Calculated properties

According to DFT (PBEsol), rutile TiO2 with 1 Al for Ti and 1 Ta for Ti in 8 formula units (lowest arrangement found, stress-free, space group Cm, the ideal rutile cell's axes a ≤ b, single domain at 0 K and fixed strain) (remark: the same calculation in r2SCAN+rVV10 missed its lab check; the cell is polar, so this may be a frozen ferroelectric's response; undoped rutile TiO2 comes out much too soft) has a mean static permittivity of 120, a static permittivity along a of 125, a static permittivity along b of 125 and a static permittivity along c of 108.
According to harmonic transition-state theory on r2SCAN+rVV10//rev-vdW-DF2, the reaction Ir(C2H4)2(Cp)* → Ir(cyclo[CCHCHCHCH])(C2H4)2* + H* on Ir(111) (remark: the same calculation in rev-vdW-DF2 missed its lab check on barriers; the barrier may be too low, as DFT didn't follow the whole path; no saddle, as the path falls straight to the products) has a log10 of the forward rate constant in s⁻¹ (200 °C) of 12.8, a log10 of the forward rate constant in s⁻¹ (300 °C) of 12.9, a log10 of the forward rate constant in s⁻¹ (400 °C) of 13.0, a log10 of the backward rate constant in s⁻¹ (300 °C, per site at unit coverages) of -13.7 and a log10 of the reaction probability per collision from the gas (300 °C) of 0.0.
At the HSE06 on r2SCAN geometries level, an O atom (bonded to 2 Ga and 1 Zn; 3.91 Å from the defect) at an O vacancy holding two H (charge +2; as one H on metal and a hydroxyl; the missing O was bonded to 2 In and 1 Ga; nearest metals Ga at 1.8 Å, In at 2.1 Å, In at 3.0 Å, Ga at 3.7 Å and Ga at 3.7 Å) in amorphous-phase InGaZnO4 (remark: such values missed their lab check; a learned potential made the glass) shows a quadrupole coupling C_Q of ¹⁷O of 5.63 MHz.
According to ωB97M(2)//PBE0-D3(BJ), the gas-phase reaction As(OMe)3 + H2O → As(OH)(OMe)2 + MeOH (remark: not checked against measurements; the barrier from the reactants' complex may be much higher) has an activation enthalpy at 298 K (one step, from separated reactants) of 100.2 kJ/mol.
According to HSE06 hybrid DFT, a Si dangling bond (backed by two O and one Si) near the interface of SiO2 on Si(110) (1.4 Å into the amorphous SiO2 from interface 1, total charge 0, reaction: Si-H + HF → Si-F + H2) (remark: one path at one site in one model; the products have a lower arrangement; not checked against measurements) has an energy of the final state relative to the neutral passivated site alone and HF in the gas of -0.72 eV.
At the transition-state theory on PBE0-D3(BJ) level, the gas-phase reaction Ga(NEtMe)3 + NH3 → Ga(NH2)(NEtMe)2 + HNEtMe (remark: not checked against measurements; the saddle lies below the separated products; the reactants first form a complex; the barrier from the reactants' complex may be much higher) shows a log10 of the rate per molecule in s⁻¹ under 100 Pa of the co-reactant (200 °C) of 3.3, a log10 of the rate per molecule in s⁻¹ under 100 Pa of the co-reactant (300 °C) of 3.0 and a log10 of the rate per molecule in s⁻¹ under 100 Pa of the co-reactant (400 °C) of 2.8.
According to rev-vdW-DF2, N2H4 adsorbed on the Rh(111) surface precovered with 3.0 × 10^14 CH2CHCH2/cm² (1.01 nm² surface supercell) has a net Bader charge on the adsorbate of 0.17 e, a work function change on adsorption of -0.06 eV and a highest harmonic wavenumber of the adsorbate of 3387 cm-1.
According to CCSD(T)//ωB97X-D3(BJ), gaseous InCl2(NSi2H6) (name: dichloro(disilylamido)indium) (remark: not checked against measurements) has a vertical ionization energy of 10.00 eV, a vertical electron affinity of 0.86 eV, an adiabatic electron affinity of 2.26 eV and an anion vertical detachment energy of 3.44 eV.
At the r2SCAN+rVV10 on rescaled rev-vdW-DF2 geometries level, Ni in place of one Si atom in the top plane of the Ru/Si-terminated CsCl-type RuSi(110) surface (remark: the same calculation in rev-vdW-DF2 missed its lab check on pure metals) shows a substitution energy (Ni taken from ferromagnetic solid Ni, Si returned to solid Si) of 1.84 eV and a segregation energy (from the like site 4.2 Å deep, negative if this site is favored) of 0.37 eV.
According to HSEsol, Ag on Ga's site in wurtzite GaN (space group P63mc) (in its lowest form at each charge) (remark: not checked against measurements) has a transition level above valence band (-1/-2) of 1.91 eV, a pressure coefficient of the transition level's height above the valence band (-1/-2) of 10 meV/GPa and a pressure coefficient of the transition level's depth below the conduction band (-1/-2) of 27 meV/GPa.
According to optB86b-vdW, a 3-layer stack of MoS2 in AbA CaC AcA stacking (sites lettered from the bottom, anions in capitals) (remark: not checked against measurements) has a valence band maximum relative to the vacuum above of -5.561 eV and a conduction band minimum relative to the vacuum above of -4.467 eV.
At the ωB97M-V//ωB97X-D3(BJ) level, the gas-phase dissociative ionization e⁻ + NHtBu → (CH3)2CNH + CH3⁺ + 2 e⁻ (parent molecule: tert-butylaminyl radical) (remark: not checked against measurements) shows a thermochemical threshold energy at 0 K of 10.32 eV.